DFT results

[mTASK] InTi [Pmma], (100)-oriented surface, film thickness 9.7 Å: vacuum work function = 3.71 eV
[r2SCAN+SOC] Sn4Pt2Rh [R-3m], (10-11)-oriented surface, film thickness 7.2 Å: vacuum work function = 4.32 eV
[DFT-PBEsol] InRh2Np2 [P4/mbm], (100)-oriented surface, film thickness 7.5 Å: vacuum work function = 3.30 eV
[HSEsol] Al3ZnY4 [P4/mmm], (110)-oriented surface, film thickness 12.4 Å: vacuum work function = 3.59 eV